Computed values

According to DFT-PBEsol, a Bi-for-Ge substitution in zinc-blende Ge₀.₅Si₀.₅ in F4̄3m (ordered model, charge +1) has a shortest Bi–Si distance around Bi (×4) of 2.64 Å and a spring constant along the Bi–Si axis for each of the 4 nearest Si atoms of 6.9 eV/Å².